Calculated properties

At the PBEsol+DMFT level, Zr2TiWN4 (space group C2/m) shows a largest persistent d-electron local moment in the paramagnet of 0.082 Bohr magnetons, a maximum equal-time d-shell moment of 1.377 Bohr magnetons and a quasiparticle mass renormalisation of 1.047. According to PBEsol+DMFT, NiZn7 (space group Fm-3m) (-3.6% biaxial strain in the (111) plane) has a largest persistent d-electron local moment in the paramagnet of 0.040 Bohr magnetons, a maximum equal-time d-shell moment of 0.871 Bohr magnetons and a quasiparticle mass renormalisation of 1.070.